- Au2Cu, (001) film, about 11 Å thick, with Zn for the outermost Au: HISS theoretical band-gap energy 0.0 eV
- (100)-oriented Ga3 La1 Rh1 surface (I4mm), thickness t = 6.4 Å: HSE06 theoretical band-gap energy 0.0 eV
- (010)-oriented Ga2 Se1 Te2 surface (Cc), thickness t = 7.0 Å: HSE06 ionization potential 5.1 eV
- In3 Ni1 Rh2 Y3 (P31m), Lu_{Y} center, site fraction 1/9: r²SCAN+rVV10 average DOS within approximately ±0.4 eV of the Fermi level 0.604 states/eV per atom